DFT-r2SCAN predicts that an O atom (bonded to 1 In and 2 Ga; 2.73 Å from the defect) at an O vacancy (charge +2; the missing O was bonded to 3 In and 1 Ga; nearest metals In at 2.0 Å, Ga at 2.2 Å, In at 2.4 Å, In at 2.8 Å and Zn at 3.5 Å) in amorphous InGaZnO4 of low density (4.75 g/cm³) (remark: such values missed their lab check; a learned potential made the glass) has a NQCC C_Q for ¹⁷O of 4.05 MHz and an EFG tensor asymmetry of 0.45.